transition-state theory on optB88-vdW//r²SCAN+rVV10 gives H2 adsorbed on a full inhibitor layer of bis(dimethylamino)dimethylsilane (bound by SiMe2(NMe2)2 + H* → SiC4H12N* + C2H7N; 3.1 per nm²) on amorphous Ta2O5 surface bearing 4.7 OH groups per nm² (cell footprint 1.27 nm², gas pressure set to 10 Pa) (remark: r2SCAN+rVV10 missed its lab check on layers' densities and losses; one patch of a glass that a learned potential made; the slab has a lower form) a log10 of the equilibrium fractional coverage by the intact molecule, ignoring reactions (250 °C) of -6.4.
PBEsol ΔSCF on HSE06 geometries predicts that an O atom (bonded to 1 H at 0.97 Å and 2 Al at 1.87 to 1.88 Å; bonded to the added H; 2.7 Å into the amorphous Al2O3 from the interface) at an O vacancy with added 2 H (charge +4; 1.6 Å into the amorphous Al2O3 from the interface) in a stack of a-Al2O3/a-InGaZn4O7 stack (remark: atoms' shifts narrowly missed their lab check; one small model of the interface; includes a wider rearrangement of the stack; atoms move off their sites; the passivant doesn't stay bonded at the defect; includes this model's interface dipole) has a core-level O 1s binding-energy shift (relative to the mean line inside the amorphous InGaZn4O7 without the defect) of 2.78 eV, an initial-state part of the O 1s shift (relative to the mean line inside the amorphous InGaZn4O7 without the defect) of 1.04 eV and a final-state (screening) part of the O 1s shift (relative to the mean line inside the amorphous InGaZn4O7 without the defect) of 1.74 eV.
PBE0-D3(BJ)//ωB97X-D3(BJ) predicts that the gas-phase ligand-exchange reaction SiHCl3 + AlCl3 → SiCl4 + AlHCl2 (remark: not checked against measurements) has a reaction enthalpy at 298 K of 57.4 kJ/mol.
r2SCAN predicts that an O atom (bonded to 1 Ga and 2 Zn; 3.99 Å from the defect) at interstitial H (charge +1; as a hydroxyl; nearest metals In at 2.6 Å, In at 2.7 Å, In at 2.7 Å, Zn at 2.8 Å and Ga at 3.2 Å) in amorphous In-Ga-Zn oxide (In:Ga:Zn = 2:1:1) (remark: such values missed their lab check; a learned potential made the glass) has a quadrupole coupling C_Q of ¹⁷O of -4.72 MHz and a field-gradient asymmetry η of 0.80.
r2SCAN predicts that a Zn atom (bonded to 4 O; 3.35 Å from the defect) at interstitial H (charge -1; as H on metal; nearest metals Zn at 1.7 Å, In at 2.1 Å, Zn at 2.9 Å, Ga at 3.0 Å and In at 3.2 Å) in amorphous InGaZnO4 (remark: not checked against measurements; a learned potential made the glass; usually not the lowest form at this charge; includes a lasting rearrangement of the glass; without the cell's charged background, about 0.2 eV higher per unit of positive charge; with the core hole its sign may differ) has an initial-state Zn 1s binding-energy shift (relative to its element's mean in the defect-free film) of 0.14 eV and an initial-state Zn 1s binding-energy shift (relative to the same atom without the defect) of 0.06 eV.
r²SCAN-D4//ωB97X-D3(BJ) gives the reactant complex of the gas-phase reaction MoH2Cp2 + SiF(OSiH3)3 → MoHCp2F + SiH(OSiH3)3 (singlet; second reactant: a molecular model of a fluoride; surface modeled: silica) (remark: not checked against measurements) an enthalpy at 298 K relative to the separated reactants of -31.0 kJ/mol.
HSE06 predicts that interstitial O near the a-Al2O3/a-InGaZnO4 interface (amorphous InGaZnO4 layer, 0.5 Å away from interface 1, bonded to 1 oxygen when the charge is +2, and to 2 gallium and 1 zinc when it is -2) (remark: one site in one model) has a net spin moment (charge state +1) of 1 μB, a length of the O atom's shortest bond, to O (charge state +1) of 1.291 Å, an intrinsic atomic orbital (IAO) charge of the O atom (charge state +1) of -0.25 e and a largest Hirshfeld spin of one atom, on O (charge state +1) of 0.52 μB.
PBEsol on HSE06 geometries gives Mn substituting for Hf in m-HfO2 (charge +2, spin 5/2, about C1 symmetry, nucleus: O with 1 Mn at 1.88 Å and 3 Hf at 2.18 to 2.31 Å, 1.88 Å from the atom with the most spin) an isotropic ¹⁷O hyperfine coupling a of 0.73 MHz, an axial ¹⁷O hyperfine coupling b (A∥ = a + 2b) of 1.72 MHz, a quadrupole coupling eQVzz/h of ¹⁷O of -3.70 MHz and a net spin on the atom (in its Voronoi cell) of 0.028 electrons.